Formula  Space group  System  Theory  Remark  Result  expt.
monoclinic N7 Sc4 Y3  C2/m  -1.2% isotropic strain within the (001) plane  DFT (PBE)  -  energy relative to the unstrained cell 4.871 meV/atom; mean in-plane stress, positive in tension -4.970 GPa  -
orthorhombic Ag1 Na1 S1  Pnma  pressurized to 2 GPa  DFT (PBE)  doubtful  shortest distance from Na to its first shell of neighbours 2.836 Å  -
Li2BeCrO4  C2221  -  r2SCAN meta-GGA  -  net magnetic moment 0.25 μB/atom  -
monoclinic Cs2 N1 O6 P1  Pm  -2% isotropic strain within the (100) plane  PBE0@PBE  -  computed band gap 5.91 eV  -
cubic Ag7 Li1  Fm-3m  -  GFN1-xTB (tight binding)  -  bulk modulus 94 GPa  -
hcp Rh  P63/mmc  at 4.5 GPa  r2SCAN meta-GGA  -  lattice constant a 2.692 Å; lattice constant c 4.333 Å; density 12.56 g/cm³; mean distance to the nearest neighbour 2.667 Å; shortest distance from Rh to its first shell of neighbours 2.667 Å; longest distance from Rh to its first shell of neighbours 2.692 Å  Rh (Fm-3m) at ambient pressure: density = 12500 kg/m³ (293 K)
Cs2TeCl6  Fm-3m  on the lattice of Rb2TeCl6  DFT (PBEsol)  -  mean distance to the nearest neighbour 2.784 Å; mean distance from the Cs site to its 12 nearest neighbours 3.613 Å  -
RbKCd2F6  Fm-3m  -  DFT (PBE)  -  density 4.270 g/cm³; mean distance to the nearest neighbour 2.427 Å; lattice constant a 8.966 Å; mean distance from the Cd site to its 6 nearest neighbours 2.242 Å  -